formula & space group & theory & remark & highest-frequency Γ mode without LO–TO splitting [cm-1] \\
\hline
SnPbGe2 & P-4m2 & RPBE & without LO-TO splitting & 196 \\